GaAgOSe (space group #160), lattice parameters set to AgGaOS values by DFT (PBE) -> density of states within about 0.2 eV of the Fermi level 0.211 states/eV per atom
MnFeNi6 (space group P4/mmm), +2% uniaxial strain along [001] by DFT (LDA) -> density of states within about 0.2 eV of the Fermi level 0.918 states/eV per atom, spin polarisation near the Fermi level -12.48 %, largest spin moment on one atom 2.961 μB, energy relative to the unstrained cell 2.479 meV/atom, uniaxial stress, positive in tension 3.925 GPa
NaInB2C2 (space group P-3m1) by DFT (PBEsol) -> density of states within about 0.2 eV of the Fermi level 0.245 states/eV per atom
AlPTe4 (space group #23) by DFT (LDA) -> density of states within about 0.2 eV of the Fermi level 0.253 states/eV per atom
TbYAl4 (space group P6/mmm) by DFT (PBEsol) -> density of states within about 0.2 eV of the Fermi level 1.563 states/eV per atom, spin polarisation near the Fermi level -73.10 %, largest spin moment on one atom 5.965 μB
ReW (space group #65), biaxial ε∥ = -1%, (100) plane by DFT (PBE) -> density of states within about 0.2 eV of the Fermi level 0.829 states/eV per atom, mean Fermi velocity 6.977 10⁵ m/s, energy relative to the unstrained cell 4.166 meV/atom, mean in-plane stress, positive in tension -4.516 GPa
NiTaSi4 (space group #22) by LAK -> density of states within about 0.2 eV of the Fermi level 0.603 states/eV per atom
AlFeBi2O6 (space group #12), at 8 gigapascals by DFT (PBE) -> density of states within about 0.2 eV of the Fermi level 0.276 states/eV per atom, spin polarisation near the Fermi level -65.31 %
rock-salt indium phosphide (space group #225) by PBE+D3(BJ) -> density of states within about 0.2 eV of the Fermi level 0.520 states/eV per atom, mean Fermi velocity 7.333 10⁵ m/s, shear modulus (Hill average) 41.16 GPa, Young's modulus (Hill average) 106.1 GPa, energy relative to the zinc blende structure 168.5 meV/atom; vs measured: InP (F-43m): shear modulus 34 GPa, Young's modulus 89 GPa
ordered W0.5Mo0.5O3 (space group #123) by BLYP (remark: doubtful) -> density of states within about 0.2 eV of the Fermi level 0.098 states/eV per atom
Si2C3 (space group #160) by DFT (LDA) -> density of states within about 0.2 eV of the Fermi level 0.133 states/eV per atom
Ga2SbCl (space group #187), at 1 gigapascals by DFT (LDA) -> density of states within about 0.2 eV of the Fermi level 0.274 states/eV per atom